Calculated properties

We ran optB86b-vdW on R-type 2L-BN in a sliding-induced stacking transition from Ab Bc to Ab Ca (in-plane lattice strained +1% along both axes, site letters run upward, cations lowercase and anions uppercase) (remark: not checked against measurements; sensitive to the choice of valence shells) and found that its binding energy between the layers is 23.88 meV Å⁻², its E$_{barrier}$ for interlayer sliding is 4.62 meV per unit cell, its lateral sliding barrier divided by the in-plane cell area is 0.829 meV Å⁻² and its maximum lateral force per unit area during interlayer sliding is 282 MPa.

When an α-In$_2$Se$_3$ bilayer whose upper layer (4-fold side down) shifts laterally from BcCaB to CaAbC over an AcBbA lower layer (4-fold side up) (site order: bottom to top, uppercase = anion) is calculated with DFT-LDA (remark: not checked against measurements; a layer's own planes slip at some shifts, so it may keep its form only by symmetry; the LDA lacks long-range dispersion), the binding energy between the layers is 10.10 meV Å⁻².

We ran r2SCAN+rVV10 on a 5-layer stack of WS2 in AbA BcB CaC AbA BaB stacking (site order: bottom to top, uppercase = anion) (remark: not checked against measurements) and found that its E$_b$ per interface is 22.42 meV Å⁻², its electrostatic potential difference (vacuum above minus vacuum below) is -164.7 mV and its out-of-plane 2D polarization (positive upward) is -1.458 pC/m.

When a 5-layer stack of WSe2 in AbA CaC AcA BaB AbA stacking (sites lettered from the bottom, anions in capitals) is calculated with r2SCAN+rVV10 (remark: not checked against measurements), the E$_b$ per interface is 22.21 meV Å⁻², the electrostatic potential difference (vacuum above minus vacuum below) is 96.5 mV and the out-of-plane 2D polarization (positive upward) is 0.854 pC/m.